Calculated properties

formula & symmetry & system & theory & remark & result \\
\hline
HfSe8TaZr2 & No. 10 & - & DFT-LDA & doubtful: it includes the strain energy of another functional's geometry & formation energy -1.18 eV/atom \\
PbSe3Tl2 & No. 2 & in the Tl2GeSe3 lattice & SOGGA & - & density of electronic states g(E) within roughly 0.4 eV on either side of the Fermi level 0.270 states/eV per atom \\
C3H9ClSi & No. 11 & under 2 GPa & rVV10 & - & theoretical band gap 5.99 eV \\
AgSb2BiSe6 & - & sheet & AM05 & doubtful & IP 5.24 eV \\